At the PBEsol level, the band of the O-H stretch of weakly hydrogen-bonded OH bonded to Si (the higher in wavenumber of 2 such; 2 modes per cell) at the reacting site before the step O-H* + Si(nPr)Cl3 → O-SiCl3* + C3H8 on α-cristobalite SiO₂(101) slab bearing 4.9 single silanols (≡Si-OH) per square nanometer of surface (1.6 nm² cell) (remark: not checked against measurements; rough, from few k-points) shows an infrared band strength per cell, summed over the two in-plane axes of 790 km/mol.